1. P4/mmm TiAl(101) on Fm-3m Al(111): r2SCAN+rVV10 interface separation energy 3.22 J/m2, shortest film–substrate distance 2.77 Å, contact potential difference Φ(TiAl) − Φ(Al) 0.31 eV
2. F-43m BP(110) on I41/amd TiO2(101): r2SCAN+rVV10 interface separation energy 0.91 J/m2, shortest film–substrate distance 1.46 Å, dipole-induced potential shift at the interface 0.29 eV
3. Sb(01-15)/ZnSnO3(11-20): r2SCAN+rVV10 (remark: this method failed a lab check: work of separation) interface separation energy 0.60 J/m2
4. Ta(110)/HfSe2(0001): r2SCAN+rVV10 (remark: this method failed a lab check: work of separation) interface separation energy 1.57 J/m2